- amorphous SiO2 with 4.1 OH per nm², etch step (*O)SiF3 + HF(g) + MeOH(g) → *OH + CH3OH(g) + SiF4(g) (HF breaking the last Si-O back bond, with MeOH as the proton's relay; once the site has reacted with 2 HF), at the Si that starts bonded to F at 1.56, F at 1.57, F at 1.57 and O at 1.60 Å, whose 1.60 Å bond breaks, 1.45 nm² cell: HSE06-D3(BJ)//r2SCAN+rVV10 (remark: r2SCAN+rVV10 missed its lab check on barriers; a better way to the gas may need less; a higher saddle may lie on the way; a lower path may exist; one patch of a glass that a learned potential made; one site of one small amorphous model; the saddle covers only a later part of the step; the surface is metastable, as it has a lower form) overall reaction barrier, taken as the greatest climb from any state to a later one on the energy profile including desorption 1.41 eV
- bulkward diffusion of O at tetragonal-phase MoSi2(110) (Mo/Si termination), 1.9 O atoms/nm², from the lowest-energy site within 2.15 Å below the surface to the lowest-energy site at a depth of 2.15–4.3 Å: rev-vdW-DF2 (remark: not checked against measurements; a host atom moved far off its site) overall barrier height excluding zero-point energy 2.45 eV, ΔE_ZPE (transition state minus initial state) -0.01 eV, prefactor of the rate constant at 300 °C 4.3e+12 s⁻¹
- hydroxylated α-Al2O3(0001), with 15.3 bridging OH per nm², reaction O-H* + Nb(OEt)5 → O-Nb(OEt)4* + EtOH (first ligand exchange), 1.37 nm² cell: HSE06-D3(BJ)//r2SCAN+rVV10 (remark: r2SCAN+rVV10 missed its lab check on barriers; the path ends above the lowest product, and the step's own rise may be far lower) overall barrier for reaction and desorption, taken as the largest uphill energy difference from any earlier to any later state 1.42 eV